Calculated properties

Within DFT-r2SCAN, Zn5Si2O8(O2) [C2221] is found to have a formation energy per atom of -1.9 eV per atom. Within DFT-r2SCAN, Tl3Sr2YO8 [P21/m] is found to have a formation energy per atom of -2.0 eV per atom. Hf5CuAl3 [P63/mcm] was studied in DFT-r2SCAN, where its formation energy per atom equals -0.3 eV per atom. Within DFT-r2SCAN, ZrBeSi [P63/mmc] is found to have a formation energy per atom of -0.8 eV per atom. Ti2AlN [R-3m] was studied in DFT-r2SCAN, where its formation energy per atom equals -1.2 eV per atom. Na4AlSi7ON11 [P1] was studied in DFT-r2SCAN, where its formation energy per atom equals -1.4 eV per atom. rubidium-intercalated graphite (RbC8) was studied in DFT-r2SCAN, where its formation energy per atom equals -0.1 eV per atom. When it is measured, the formation enthalpy is -47.8 kJ/mol. Within DFT-r2SCAN, SrCu2SiS4 [P3121] is found to have a formation energy per atom of -1.1 eV per atom.